a-Al2O3 with an OH site density of 7.2 sites/nm², MoO2Cl2 adsorbed on a full inhibitor layer of butylsilane (bound by SiH3(nBu) + H* → SiC4H11* + H2; 2.7 per nm²), A = 1.11 nm² per cell by r²SCAN+rVV10 (remark: one patch of a glass that a learned potential made; the slab has a lower form) -> shortest distance from the molecule's Cl to the surface's H 2.10 Å, shortest distance from the molecule's Mo to the surface's O 2.07 Å, height of the precursor's Mo above the undisturbed layer's top heavy atom -4.8 Å, net Bader charge of the adsorbed molecule -0.19 e